Simulation summary

1. clean β-Si₃N₄(0001) surface, surface Si atom (bonded to 3 N, and to F of the adsorbate; 0.4 Å below the adsorbate-free surface's top heavy atom; one of 2 alike) beside reacted SiF4 (split into F3Si (on N and Si) and F (on Si)), coverage 0.67 per nm²: HSE06 ΔSCF on r²SCAN+rVV10 geometries (remark: its lab check passed, but had no case like this; the surface is metastable, as it has a lower form; other products may be lower) Si 2p3/2 binding energy (referenced to the vacuum level of the adsorbate-free surface, calibrated to one measured line) 107.73 eV, Si 2p3/2 core-level shift with respect to the substrate line 0.91 eV
2. clean (001) face of HfO₂ in the monoclinic phase, Si atom (bonded to 4 H, and to O and Hf of the surface) of intact adsorbed SiH4, coverage 0.95 per nm²: HSE06 ΔSCF on r²SCAN+rVV10 geometries (remark: its lab check passed, but had no case like this; the surface is metastable, as it has a lower form; at best metastable, as a reacted form is lower; a bond of the surface opens) Si 2p3/2 binding energy (referenced to the vacuum level of the adsorbate-free surface, calibrated to one measured line) 107.39 eV
3. bare Si₀.₅Ge₀.₅(100) in the p(2×2) buckled-dimer reconstruction, surface Si atom (bonded to Si and 2 Ge, and to C of the adsorbate; 0.4 Å below the adsorbate-free surface's top heavy atom) beside reacted AlMe2Cl (split into CH3AlCl (on Ge and Si) and CH3 (on Si)), coverage 0.82 per nm²: HSE06 ΔSCF on r²SCAN+rVV10 geometries (remark: its lab check passed, but had no case like this; one random arrangement of the alloy; other products may be lower) Si 2p3/2 binding energy (referenced to the vacuum level of the adsorbate-free surface, calibrated to one measured line) 104.46 eV, Si 2p3/2 core-level shift with respect to the substrate line 0.24 eV
4. fully dehydroxylated α-quartz SiO₂(0001) face with surface siloxane bridges, surface Si atom (bonded to 3 O, and to Cl of the adsorbate; 0.6 Å below the adsorbate-free surface's top heavy atom) beside the adsorbed product of the step HfCl4 → HfCl3* + Cl*, coverage 0.70 per nm²: r²SCAN ΔSCF on r²SCAN+rVV10 geometries (remark: its lab check passed, but had no case like this; the product may have lower forms) Si 2p3/2 binding energy (referenced to the vacuum level of the adsorbate-free surface, calibrated to one measured line) 108.99 eV, Si 2p3/2 core-level shift with respect to the substrate line 0.00 eV, initial-state Si 2p3/2 chemical shift referenced to the substrate signal 0.22 eV, final-state term of ΔE_B(Si 2p3/2) relative to the substrate peak -0.22 eV
5. NH₂/H-terminated Si(100)-(2×1) (one of each per dimer, all NH₂ on the same side of the dimer row), surface Si atom (bonded to N and 2 Si, and to O of the adsorbate; 1.5 Å below the adsorbate-free surface's top heavy atom) beside reacted hexafluoroacetylacetone (enol) (inserted into a surface Si-Si bond), coverage 0.85 per nm²: HSE06 ΔSCF on r²SCAN+rVV10 geometries (remark: its lab check passed, but had no case like this; other products may be lower) Si 2p3/2 binding energy (referenced to the vacuum level of the adsorbate-free surface, calibrated to one measured line) 105.00 eV, Si 2p3/2 core-level shift with respect to the substrate line 1.64 eV